DFT results

Task: estimate the transition-state theory on HSE06-D3(BJ)//r²SCAN+rVV10 result for the reaction SiH2I2(g) → SiH2I* + I* (dissociative adsorption; SiH2I goes to the Ge rest atom and I to the Ge adatom) at an adatom and the nearest rest atom (bare Ge and bare Ge) on 2×2 adatom structure of clean Ge(111) (1.66 nm² cell) (remark: r2SCAN+rVV10 missed its lab check on barriers).
Answer: log10 of the gas-surface reaction rate in s⁻¹ per free site at a reactant gas pressure of 1 Torr and 500 °C 3.9, common logarithm of the rate constant in s⁻¹ for the adsorbed reactant to cross the barrier at 300 °C 10.3, common logarithm of the rate constant in s⁻¹ for the adsorbed reactant to cross the barrier at 400 °C 10.6 and common logarithm of the rate constant in s⁻¹ for the adsorbed reactant to cross the barrier at 500 °C 10.7